First-principles data

* diamond-cubic Ge (Fd-3m), Sb on Ge's site next to a vacancy of Ge, in its lowest form at each charge: r²SCAN relaxation volume (charge -2, Fermi level at the valence band top) -8.6 Å³, relaxation volume (charge -2, Fermi level at the conduction band bottom) -23.5 Å³, slope of the formation energy with tensile biaxial strain in the (001) plane (charge -2, Fermi level at the valence band top, minimum over orientations) 32 meV/%, slope of the formation energy with tensile biaxial strain in the (001) plane (charge -2, Fermi level at the valence band top, maximum over orientations) 87 meV/%, slope of the formation energy with tensile strain under uniaxial stress along [110] (charge -2, Fermi level at the valence band top, minimum over orientations) 5 meV/%, slope of the formation energy with tensile strain under uniaxial stress along [110] (charge -2, Fermi level at the valence band top, maximum over orientations) 81 meV/%
* β-Si3N4, B–Ge defect pair (B_{Si}–Ge_{Si}), lowest-energy structure taken separately for each charge: HSE (remark: not checked against measurements) relaxation volume (charge 0) -2.7 Å³
* cubic BAs (F-43m), interstitial Hf atom (Hf_{i}), ground-state configuration along the migration path: HSE (remark: not checked against measurements) relaxation volume (charge 0) 27.4 Å³
* baddeleyite-type HfO2, Sc–H defect pair (Sc_{Hf}–H_{i}), lowest-energy structure taken separately for each charge: DD-r2SCAN (remark: the pair may not be bound; not checked against measurements) relaxation volume (charge -2, Fermi level at the valence band top) 6.7 Å³, relaxation volume (charge -2, Fermi level at the conduction band bottom) 4.2 Å³, slope of the formation energy with tensile biaxial strain in the (001) plane (charge -2, Fermi level at the valence band top) -125 meV/%, slope of the formation energy with tensile strain under uniaxial stress along [100] (charge -2, Fermi level at the valence band top) -151 meV/%
* iridium oxide IrO2 (P42/mnm), iodine trapped by the iridium vacancy, I adjacent to 6 O: r²SCAN (remark: rough, from a coarse k-mesh) relaxation volume 8.2 Å³
* β-Ga2O3 (C2/m), Li on Ga's site next to Zn on Ga's site, in its lowest form at each charge: HSE (remark: not checked against measurements) relaxation volume (charge -1, Fermi level at the valence band top) 7.4 Å³, relaxation volume (charge -1, Fermi level at the conduction band bottom) 0.0 Å³, slope of the formation energy with tensile biaxial strain in the (001) plane (charge -1, Fermi level at the valence band top) -196 meV/%, slope of the formation energy with tensile strain under uniaxial stress along [100] (charge -1, Fermi level at the valence band top) -118 meV/%
* C (Fd-3m), Al on C's site next to Mg on C's site, in its lowest form at each charge: DD-r2SCAN relaxation volume (charge +1, Fermi level at the valence band top) 16.7 Å³, relaxation volume (charge +1, Fermi level at the conduction band bottom) 17.6 Å³, slope of the formation energy with tensile biaxial strain in the (001) plane (charge +1, Fermi level at the valence band top) -873 meV/%, slope of the formation energy with tensile strain under uniaxial stress along [110] (charge +1, Fermi level at the valence band top, minimum over orientations) -506 meV/%, slope of the formation energy with tensile strain under uniaxial stress along [110] (charge +1, Fermi level at the valence band top, maximum over orientations) -358 meV/%
* quartz-type GeO2, F–Y defect pair (F_{O}–Y_{Ge}), lowest-energy structure taken separately for each charge: HSE (remark: not checked against measurements) relaxation volume (charge 0) 23.7 Å³, slope of the formation energy with tensile biaxial strain in the (001) plane (charge 0) -80 meV/%, slope of the formation energy with tensile strain under uniaxial stress along [100] (charge 0, minimum over orientations) -57 meV/%, slope of the formation energy with tensile strain under uniaxial stress along [100] (charge 0, maximum over orientations) 10 meV/%